First-principles data

At the r2SCAN+D3(BJ)-ATM level, the (100) surface of Zr₆MoRh (I4/mmm) (film 11.6 angstroms in thickness) shows a work function of 3.98 eV.